Calculated properties

1. BaNiRuGe2 [I-4m2], Mn substituting for Ru, 1 in 5: r2SCAN-L (remark: doubtful: it includes the strain energy of another functional's geometry) ΔE_sub 0.9 eV
2. trigonal Co₂AlSi₂ [P3̄m1], Ti_Al, 1 in 6: DFT-r2SCAN ΔE_sub 0.0 eV
3. Y3GaN [R-3m], Al substituting for Ga, 1 in 7: r2SCAN+rVV10 ΔE_sub 0.3 eV
4. Ti2TlC [P63/mmc], Si substituting for C, 1 in 8: DFT-PBEsol ΔE_sub 2.9 eV
5. rhombohedral NiRhF₆ [R3̄], Mg_Ni, 1 in 4: r2SCAN+rVV10 ΔE_sub -4.6 eV
6. monoclinic MgCdSSe [Cm], Be_Mg (next to 1 S and 3 Se), 1 in 8: r2SCAN+D3(BJ)-ATM (remark: doubtful: it includes the strain energy of another functional's geometry) ΔE_sub 1.3 eV
7. hexagonal Ni₂InBi [P6̄m2], Ge_Bi (site 1 of 2), 1 in 9: DFT (LDA) (remark: doubtful: it includes the strain energy of another functional's geometry) ΔE_sub -0.5 eV
8. tetragonal YRu₄Sn₆ [I4̄2m], In_Sn (site 1 of 2), 1 in 18: DFT-PBEsol ΔE_sub 0.9 eV
9. tetragonal La₂TaIr₃Si₄ [P4̄m2], Nb_Ta, 1 in 4: r2SCAN+SOC (remark: doubtful: it includes the strain energy of another functional's geometry) ΔE_sub -0.1 eV
10. VW2CN2 [P-6m2], Mo substituting for W, 1 in 8: r2SCAN+SOC ΔE_sub -0.2 eV
11. rhombohedral Y₃Zr₃TaN₈ [R3̄m], Nb_Zr, 1 in 12: SG4 (remark: doubtful: it includes the strain energy of another functional's geometry) ΔE_sub 1.3 eV
12. rhombohedral SrCaLa₂In₄ [R3̄m], Ga_In (14-fold site), 1 in 16: DFT-HSE06 ΔE_sub 0.1 eV
13. CaCuO2 [P4/mmm], Ag substituting for Ca, 1 in 8: PET-OMAD-S (machine-learned potential) ΔE_sub 6.6 eV
14. orthorhombic BeH₂O₂ [P2₁2₁2₁], Se_O (site 2 of 2), 1 in 16: r2SCAN+D3(BJ)-ATM ΔE_sub 4.8 eV
15. monoclinic Sn₂Ge₃Si₇ [Cm], Ga_Ge (next to 2 Ge and 2 Si), 1 in 9: vdW-DF3-opt2 (remark: doubtful: it includes the strain energy of another functional's geometry) ΔE_sub 0.2 eV
16. orthorhombic ZrPd₃Ge₂ [Pmc2₁], Hf_Zr, 1 in 4: DFT-PBEsol ΔE_sub 0.2 eV
17. rhombohedral In₂Al₃PAs₄ [R3m], Mg_In (site 2 of 2), 1 in 8: r2SCAN+D3(BJ) ΔE_sub -0.1 eV
18. Mg3Ir2CuIn3 [P-62m], Cd substituting for Mg, 1 in 9: AM05 (remark: doubtful: it includes the strain energy of another functional's geometry) ΔE_sub 0.7 eV
19. orthorhombic SnSi₃Ge₄ [Fmm2], In_Sn, 1 in 4: DFT-PBEsol ΔE_sub 0.5 eV
20. TiAl3-type Pd₃In [I4/mmm], Ni_In, 1 in 8: DFT-HSE06 (remark: doubtful) ΔE_sub 2.1 eV
21. tetragonal Ru₄Zn₂GaGe [P4/mmm], Si_Ge, 1 in 4: r2SCAN+D3(BJ) (remark: doubtful: it includes the strain energy of another functional's geometry) ΔE_sub -0.9 eV
22. wolframite nickel tungsten oxide, Li_Ni, 1 in 4: DFT-PBEsol (remark: not the ground state; doubtful: two programs disagree under PBEsol) ΔE_sub -2.2 eV
23. tetragonal InAlBi₂ [I4̄2d], Ge_In, 1 in 8: optB88-vdW (remark: doubtful: it includes the strain energy of another functional's geometry) ΔE_sub 0.7 eV
24. orthorhombic Ga₄AlN₅ [Imm2], O_N (next to 4 Ga), 1 in 25: DFT-r2SCAN ΔE_sub -0.6 eV